{"formula": "Ta2O5(010) surface", "sg": "Pmmn", "case": "13.0-Å-thick slab", "experiment": "Ta2O5 (phase not stated): electron affinity = 3.3 eV", "xc": "HSE06@PBE", "electron affinity [eV]": 3.92}
{"formula": "SnGeSe2", "sg": "Pmc2_1", "case": "two-dimensional crystal, 3 monolayers", "xc": "rev-vdW-DF2", "remark": "doubtful", "electron affinity [eV]": 3.50}
{"formula": "Ga3P2As", "sg": "I-4m2", "case": "(100) surface, 7.7 Å film", "xc": "PW91", "electron affinity [eV]": 4.04}
{"formula": "In4AlP3As2(11-20) surface", "sg": "R3m", "case": "4.2-Å-thick slab", "xc": "DFT-HSE06", "electron affinity [eV]": 3.35}